{"formula": "near-interface Si dangling bond with two O and one Si back-bonds at SiO2 on Si(110)", "case": "1.4 Å into the amorphous SiO2 from interface 1, total charge +1, reaction: Si-H + H on an anion → bare Si + H2", "xc": "r²SCAN", "remark": "one path at one site in one model; only H's modes are counted; the same calculation in HSE06 missed its lab check", "vibrational zero-point term in the forward activation barrier for ¹H [eV]": -0.148, "zero-point vibrational energy (ZPVE) correction to the forward barrier height, deuterium case [eV]": -0.105, "ZPE correction to the reverse activation energy (H) [eV]": -0.021, "zero-point correction to the reverse barrier with deuterium [eV]": -0.015, "zero-point vibrational energy (ZPVE) correction to the energy of reaction, with H [eV]": -0.127, "ΔZPE of reaction for D [eV]": -0.090}
{"formula": "vacant O site near the boundary between non-crystalline Al2O3 and non-crystalline InGa3Zn2O8", "case": "0.3 Å into the amorphous InGa3Zn2O8 from interface 1, total charge +1, reaction: H in the O vacancy → the vacancy + H on a nearby anion", "xc": "r²SCAN", "remark": "one path at one site in one model; only H's modes are counted; not checked against measurements", "vibrational zero-point term in the forward activation barrier for ¹H [eV]": -0.077, "zero-point vibrational energy (ZPVE) correction to the forward barrier height, deuterium case [eV]": -0.054, "ZPE correction to the reverse activation energy (H) [eV]": -0.181, "zero-point correction to the reverse barrier with deuterium [eV]": -0.128, "zero-point vibrational energy (ZPVE) correction to the energy of reaction, with H [eV]": 0.105, "ΔZPE of reaction for D [eV]": 0.074}
{"formula": "vacant O site near the boundary between non-crystalline Hf0.5Zr0.5O2 and non-crystalline SiO2", "case": "1.2 Å into the amorphous Hf0.5Zr0.5O2 from interface 1, total charge +1, reaction: H in the O vacancy → the vacancy + H on a nearby anion", "xc": "r²SCAN", "remark": "one path at one site in one model; only H's modes are counted; not checked against measurements", "vibrational zero-point term in the forward activation barrier for ¹H [eV]": 0.028, "zero-point vibrational energy (ZPVE) correction to the forward barrier height, deuterium case [eV]": 0.020, "ZPE correction to the reverse activation energy (H) [eV]": -0.074, "zero-point correction to the reverse barrier with deuterium [eV]": -0.053, "zero-point vibrational energy (ZPVE) correction to the energy of reaction, with H [eV]": 0.102, "ΔZPE of reaction for D [eV]": 0.072}
{"formula": "an O vacancy near the interface of amorphous SiO2 on amorphous InGaZnO4 (model 2)", "case": "3.2 Å into the amorphous InGaZnO4 from interface 1, total charge +1, reaction: H in the O vacancy → the vacancy + H on a nearby anion", "xc": "r²SCAN", "remark": "one path at one site in one model; only H's modes are counted; not checked against measurements", "vibrational zero-point term in the forward activation barrier for ¹H [eV]": -0.059, "zero-point vibrational energy (ZPVE) correction to the forward barrier height, deuterium case [eV]": -0.042, "ZPE correction to the reverse activation energy (H) [eV]": -0.160, "zero-point correction to the reverse barrier with deuterium [eV]": -0.113, "zero-point vibrational energy (ZPVE) correction to the energy of reaction, with H [eV]": 0.101, "ΔZPE of reaction for D [eV]": 0.071}
{"formula": "Si dangling bond with back-bonds to two Si and one O near the interface between SiO2 and Si0.75Ge0.25(001) pseudomorphic to Si", "case": "0.7 Å into the Si0.75Ge0.25 from interface 2, total charge 0, reaction: Si-H + HF → Si-F + H2", "xc": "r²SCAN", "remark": "one path at one site in one model; an end point may not be fully relaxed; the products have a lower arrangement; only H's modes are counted; not checked against measurements", "vibrational zero-point term in the forward activation barrier for ¹H [eV]": -0.117, "zero-point vibrational energy (ZPVE) correction to the forward barrier height, deuterium case [eV]": -0.083, "ZPE correction to the reverse activation energy (H) [eV]": -0.039, "zero-point correction to the reverse barrier with deuterium [eV]": -0.028, "zero-point vibrational energy (ZPVE) correction to the energy of reaction, with H [eV]": -0.078, "ΔZPE of reaction for D [eV]": -0.055}
{"formula": "a Si dangling bond (backed by two N and one O) near the interface of Si4O5N2 on Si(001)", "case": "1.9 Å into the amorphous Si4O5N2 from interface 1, total charge 0, reaction: Si-H → bare Si + H on a nearby anion", "xc": "r²SCAN", "remark": "one path at one site in one model; only H's modes are counted; not checked against measurements", "vibrational zero-point term in the forward activation barrier for ¹H [eV]": -0.099, "zero-point vibrational energy (ZPVE) correction to the forward barrier height, deuterium case [eV]": -0.070, "ZPE correction to the reverse activation energy (H) [eV]": -0.152, "zero-point correction to the reverse barrier with deuterium [eV]": -0.107, "zero-point vibrational energy (ZPVE) correction to the energy of reaction, with H [eV]": 0.052, "ΔZPE of reaction for D [eV]": 0.037}
{"formula": "an O vacancy near the interface of amorphous HfO2 on amorphous InGa3Zn2O8", "case": "0.2 Å into the amorphous HfO2 from interface 1, total charge 0, reaction: the O vacancy + H2 → 2 H on its cations", "xc": "r²SCAN", "remark": "one path at one site in one model; the products have a lower arrangement; only H's modes are counted, with one too many at the saddle; not checked against measurements", "vibrational zero-point term in the forward activation barrier for ¹H [eV]": -0.084, "zero-point vibrational energy (ZPVE) correction to the forward barrier height, deuterium case [eV]": -0.059, "ZPE correction to the reverse activation energy (H) [eV]": -0.076, "zero-point correction to the reverse barrier with deuterium [eV]": -0.054, "zero-point vibrational energy (ZPVE) correction to the energy of reaction, with H [eV]": -0.008, "ΔZPE of reaction for D [eV]": -0.006}
{"formula": "HfO2/SiO2 on Si(110)", "case": "Si dangling bond (backed by three Si, a centre of the Pb family) near the interface, 0.9 Å into the Si from interface 1, the upper (110) face of Si against SiO2, total charge 0, reaction: Si• + H2 → Si-H + H", "xc": "r²SCAN", "remark": "one path at one site in one model; the released atom ends up bonded, not free; only H's modes are counted; the same calculation in HSE06 missed its lab check", "vibrational zero-point term in the forward activation barrier for ¹H [eV]": -0.150, "zero-point vibrational energy (ZPVE) correction to the forward barrier height, deuterium case [eV]": -0.106, "ZPE correction to the reverse activation energy (H) [eV]": -0.180, "zero-point correction to the reverse barrier with deuterium [eV]": -0.127, "zero-point vibrational energy (ZPVE) correction to the energy of reaction, with H [eV]": 0.030, "ΔZPE of reaction for D [eV]": 0.021}
{"formula": "a Ge dangling bond (backed by three Ge) near the interface of GeO2 on Ge(001)", "case": "1.5 Å into the Ge from interface 2, total charge +1, reaction: Ge-H + H on an anion → bare Ge + H2", "xc": "r²SCAN", "remark": "one path at one site in one model; a higher saddle may be missing; the reactants have a lower arrangement; a lower spin state wasn't relaxed; only H's modes are counted; not checked against measurements", "vibrational zero-point term in the forward activation barrier for ¹H [eV]": -0.142, "zero-point vibrational energy (ZPVE) correction to the forward barrier height, deuterium case [eV]": -0.101, "ZPE correction to the reverse activation energy (H) [eV]": 0.034, "zero-point correction to the reverse barrier with deuterium [eV]": 0.024, "zero-point vibrational energy (ZPVE) correction to the energy of reaction, with H [eV]": -0.177, "ΔZPE of reaction for D [eV]": -0.125}
{"formula": "near-interface Si dangling-bond defect (two Ge neighbors, one O neighbor) in HfO2/SiO2/strained Si0.75Ge0.25(001) (lattice-matched in plane to Si)", "case": "0.4 Å into the Si0.75Ge0.25 from interface 4, the lower (001) face of Si0.75Ge0.25 against SiO2, total charge 0, reaction: Si-H + H′2 → Si-H′ + HH′", "xc": "r²SCAN", "remark": "one path at one site in one model; the reactants have a lower arrangement; only H's modes are counted; the same calculation in HSE06 missed its lab check", "vibrational zero-point term in the forward activation barrier for ¹H [eV]": -0.055, "zero-point vibrational energy (ZPVE) correction to the forward barrier height, deuterium case [eV]": -0.039, "ZPE correction to the reverse activation energy (H) [eV]": -0.028, "zero-point correction to the reverse barrier with deuterium [eV]": -0.020, "zero-point vibrational energy (ZPVE) correction to the energy of reaction, with H [eV]": -0.027, "ΔZPE of reaction for D [eV]": -0.019}
{"formula": "near-interface Si dangling-bond defect backed by one N and two C at nitrided SiO2 on 4H-SiC(11-20)", "case": "0.6 Å into the 4H-SiC from interface 1, total charge 0, reaction: Si-H + H′2 → Si-H′ + HH′", "xc": "r²SCAN", "remark": "one path at one site in one model; an end point may not be fully relaxed; only H's modes are counted; the same calculation in HSE06 missed its lab check", "vibrational zero-point term in the forward activation barrier for ¹H [eV]": -0.052, "zero-point vibrational energy (ZPVE) correction to the forward barrier height, deuterium case [eV]": -0.037, "ZPE correction to the reverse activation energy (H) [eV]": -0.069, "zero-point correction to the reverse barrier with deuterium [eV]": -0.049, "zero-point vibrational energy (ZPVE) correction to the energy of reaction, with H [eV]": 0.017, "ΔZPE of reaction for D [eV]": 0.012}
{"formula": "vacant O site near the boundary between non-crystalline Al2O3 and non-crystalline In3GaZn2O8", "case": "2.4 Å into the amorphous In3GaZn2O8 from interface 2, total charge +1, reaction: H in the O vacancy → the vacancy + H on a nearby anion", "xc": "r²SCAN", "remark": "one path at one site in one model; may include a change elsewhere in the stack; an end point may not be fully relaxed; only H's modes are counted; not checked against measurements", "vibrational zero-point term in the forward activation barrier for ¹H [eV]": -0.073, "zero-point vibrational energy (ZPVE) correction to the forward barrier height, deuterium case [eV]": -0.052, "ZPE correction to the reverse activation energy (H) [eV]": -0.201, "zero-point correction to the reverse barrier with deuterium [eV]": -0.142, "zero-point vibrational energy (ZPVE) correction to the energy of reaction, with H [eV]": 0.128, "ΔZPE of reaction for D [eV]": 0.091}
{"formula": "an O vacancy near the interface of amorphous Al2O3 on amorphous InGaZn4O7", "case": "0.2 Å into the amorphous InGaZn4O7 from interface 2, total charge 0, reaction: the O vacancy + H2 → 2 H on its cations", "xc": "r²SCAN", "remark": "one path at one site in one model; only H's modes are counted; not checked against measurements", "vibrational zero-point term in the forward activation barrier for ¹H [eV]": -0.085, "zero-point vibrational energy (ZPVE) correction to the forward barrier height, deuterium case [eV]": -0.060, "ZPE correction to the reverse activation energy (H) [eV]": -0.054, "zero-point correction to the reverse barrier with deuterium [eV]": -0.038, "zero-point vibrational energy (ZPVE) correction to the energy of reaction, with H [eV]": -0.031, "ΔZPE of reaction for D [eV]": -0.022}
{"formula": "vacant O site near the boundary between non-crystalline HfO2 and non-crystalline InGaZn4O7", "case": "5.4 Å into the amorphous HfO2 from interface 1, total charge +1, reaction: H in the O vacancy → the vacancy + H on a nearby anion", "xc": "r²SCAN", "remark": "one path at one site in one model; only H's modes are counted; not checked against measurements", "vibrational zero-point term in the forward activation barrier for ¹H [eV]": -0.065, "zero-point vibrational energy (ZPVE) correction to the forward barrier height, deuterium case [eV]": -0.046, "ZPE correction to the reverse activation energy (H) [eV]": -0.183, "zero-point correction to the reverse barrier with deuterium [eV]": -0.129, "zero-point vibrational energy (ZPVE) correction to the energy of reaction, with H [eV]": 0.118, "ΔZPE of reaction for D [eV]": 0.083}
{"formula": "an O vacancy near the interface of amorphous ZrO2 on amorphous Al2O3", "case": "0.1 Å into the amorphous Al2O3 from interface 1, total charge +2, reaction: H in the O vacancy + H on a nearby anion → the vacancy + H2", "xc": "r²SCAN", "remark": "one path at one site in one model; only H's modes are counted, with one too many at the saddle; not checked against measurements", "vibrational zero-point term in the forward activation barrier for ¹H [eV]": -0.083, "zero-point vibrational energy (ZPVE) correction to the forward barrier height, deuterium case [eV]": -0.059, "ZPE correction to the reverse activation energy (H) [eV]": -0.014, "zero-point correction to the reverse barrier with deuterium [eV]": -0.010, "zero-point vibrational energy (ZPVE) correction to the energy of reaction, with H [eV]": -0.069, "ΔZPE of reaction for D [eV]": -0.049}
{"formula": "threefold-coordinated Ga with a dangling bond, bonded to two As and one O, near the interface of Al2O3 on the Ga-terminated GaAs(001) surface", "case": "0.8 Å into the GaAs from interface 1, the upper cation-terminated (001) face of GaAs against Al2O3, total charge -1, reaction: Ga-H + H in a bond of the channel → bare Ga + H2", "xc": "r²SCAN", "remark": "one path at one site in one model; the H2 is bound to the site; an end point may not be fully relaxed; the path dips below its start; only H's modes are counted; not checked against measurements", "vibrational zero-point term in the forward activation barrier for ¹H [eV]": 0.011, "zero-point vibrational energy (ZPVE) correction to the forward barrier height, deuterium case [eV]": 0.008, "ZPE correction to the reverse activation energy (H) [eV]": -0.012, "zero-point correction to the reverse barrier with deuterium [eV]": -0.009, "zero-point vibrational energy (ZPVE) correction to the energy of reaction, with H [eV]": 0.023, "ΔZPE of reaction for D [eV]": 0.016}